First-principles data

At the PBEsol level, Sc2TiGaC (P4/mmm) shows a volume of 16 Å³ per atom.
At the SOGGA level, rhombohedral Al₃B₂NAs₄ (R3m) shows a volume of 16 Å³ per atom.
According to r2SCAN, orthorhombic Hf₂ZrVN₄ (Pmmm) has a volume of 11 Å³ per atom.
At the vdW-DF-cx level, Al2Si2O7 (C2/m) shows a volume of 10 Å³ per atom.
At the WC level, orthorhombic ScCoC₂ (Amm2) shows a volume of 10 Å³ per atom.
At the HSE06 level, orthorhombic Al₄PNSb₂ (Amm2) shows a volume of 21 Å³ per atom.
According to LDA, tetragonal Ir₂ZnGe (P4/mmm) (remark: doubtful) has a mean Fermi velocity of 3.559 10⁵ m/s.
According to HSE06, tetragonal CaHgF₄ (P4/mmm) has a volume of 14 Å³ per atom.
According to BLYP, orthorhombic Ti₂WGe₂Si₄ (C222) (remark: doubtful: it includes the strain energy of another functional's geometry) has a formation energy of 0.0 eV per atom.
At the PBEsol level, cubic Ag₃TaTe₄ (P4̄3m) (remark: without LO-TO splitting) shows a highest zone-center phonon frequency of 199 cm⁻¹.
According to MS0, BaLiMg2 (P4/mmm) has a density of states within about 0.2 eV of the Fermi level of 1.022 states/eV per atom and a mean Fermi velocity of 3.884 10⁵ m/s.
According to r2SCAN, trigonal HgZnSSe (P3m1) ((0001) biaxial strain, ε = +2%) has a strain normal to the (0001) plane of -1.371 %.
At the r2SCAN level, cubic HfRuIrAl (F4̄3m) shows a bulk modulus of 234 GPa.
According to r2SCAN, tetragonal copper monoxide (P4₂/mmc) (constrained to the AgO lattice) has a lowest optical phonon at the zone centre (negative if imaginary) of 114.1 cm⁻¹.
At the HSE06+D3(BJ) level, rhombohedral MgSnS₃ (R3̄) shows a formation energy of -1.0 eV per atom.
According to WC, tetragonal Ag₂RhCu (P4mm) has a net magnetic moment of 0.1 μB per atom.
According to r2SCAN, orthorhombic Nb₂Pd₃ (Immm) (+3% [010] uniaxial strain) has a longest distance from Nb to its first shell of neighbours of 2.961 Å and a mean transverse strain of -1.138 %.
At the r2SCAN level, cubic Sc₃GeO (Pm3̄m) (constrained to the Sc₃SnO lattice) shows a mean distance to the nearest neighbour of 2.400 Å and a mean distance from the Ge site to its 12 nearest neighbours of 3.135 Å.
According to SevenNet-0 (machine-learned potential), tetragonal Au₂PdIn (I4̄m2) has a lowest optical phonon at the zone centre (negative if imaginary) of 60.88 cm⁻¹.
At the optB88-vdW level, Pt6ZnSb (Fm-3m) (remark: doubtful: it includes the strain energy of another functional's geometry) shows a formation energy of -0.1 eV per atom.
At the HSE06 level, tetragonal ZnSiSb₂ (I4̄2d) (remark: without LO-TO splitting) shows a highest zone-center phonon frequency of 351 cm⁻¹.
At the PBEsol level, chalcopyrite copper aluminium ditelluride (under an applied pressure of 1 GPa) shows a change in volume of -1.642 %.
According to LDA, tetragonal Cs₂YbCl₄ (I4/mmm) (under an applied pressure of 3 GPa) has a calculated smallest direct gap of 0.596 eV.
At the r2SCAN level, tetragonal cadmium silicon diphosphide (I4̄2d) ((001) biaxial strain, ε = -0.5%) (remark: without LO-TO splitting) shows a highest zone-center phonon frequency of 481 cm⁻¹.